First-principles data

orthorhombic SnSi7 [Amm2] | PET-OMAD-S (machine-learned potential) | Debye temperature from elastic constants: 440.1 K
hexagonal BaRh3B2 [P6/mmm] | DFT (PBEsol) | average DOS within approximately ±0.2 eV of the Fermi level: 0.304 states/eV per atom | polycrystalline shear modulus in the Voigt-Reuss-Hill approximation: 100.9 GPa | E_VRH: 258.2 GPa | elastic tensor component C11: 333.2 GPa | elastic tensor component C12: 130.2 GPa | elastic tensor component C13: 108.1 GPa
tetragonal Ba2CuZnO4 [P4/mmm] | DFT (PBEsol) (remark: without LO-TO splitting) | highest optical phonon frequency at Γ: 758 cm⁻¹
Ba2AuIn3 [Cm], +1.5% biaxial strain in the (001) plane | DFT (PBEsol) | average DOS within approximately ±0.2 eV of the Fermi level: 0.744 states/eV per atom | total energy per atom referenced to zero strain: 2.756 meV atom⁻¹ | mean in-plane stress σ∥ (positive = tensile): 0.956 GPa
monoclinic MgSbSe2Br [C2/m] | DFT (PBEsol) | total (electronic + ionic) dielectric constant: 24
tetragonal Ni2SnIn [P4/mmm] | HSE12s | theoretical bandgap energy: 0.0 eV
Be2SnGeP4 [I-4] | DD-RSH-CAM | theoretical bandgap energy: 1.6 eV
rhombohedral Sr3Ca3SnS8 [R-3m], uniaxial strain ∥ [11-20]: -1.5% | r2SCAN meta-GGA | total energy per atom referenced to zero strain: 1.367 meV atom⁻¹ | uniaxial tensile stress (negative in compression): -1.116 GPa
ThTeF2 [Pmmn] | DFT (PBEsol) (remark: doubtful) | total (electronic + ionic) dielectric constant: 22
orthorhombic W3TaRh2 [Fmm2] | DFT (PBEsol) (remark: without LO-TO splitting) | highest optical phonon frequency at Γ: 345 cm⁻¹
tetragonal CaAu2AlS4 [I-42m] | MS2 | average DOS within approximately ±0.2 eV of the Fermi level: 0.259 states/eV per atom
tetragonal Sr2CdO3 [I4/mmm] | MACE-MPA-0 (machine-learned potential) (remark: without LO-TO splitting) | highest optical phonon frequency at Γ: 437 cm⁻¹